Task: estimate the r2SCAN+rVV10 result for Al(100) slab, initially bare, with Cl surface coverage of 12.6 atoms per square nanometre (1.27 nm² cell) (remark: a rebuilt layer, which a real surface needn't reach; from a provisional projection).
Answer: pre-modification mean ICOHP of the Al-Al back bonds that survive, at surface Al that becomes bonded to 1 added Cl -1.97 eV and final-state average ICOHP of the unbroken back bonds to Al of surface Al atoms having 1 added Cl neighbours -2.16 eV